Computed values

K₃CoF₆ (tripotassium hexafluorocobaltate) (Fm-3m, #225)
functional: MACE-MPA-0 (machine-learned potential)
V/N: 18 A^3/atom